First-principles data

formula	space group	theory	result
GaIn3As2Sb2	Pmm2, no. 25	HISS	computed Eg^dir 0.308 eV
Al3CuP2Se2	P-4m2, no. 115	HSE06 hybrid DFT	computed Eg^dir 1.925 eV; hole conductivity effective mass (directional harmonic mean) 0.527 m_e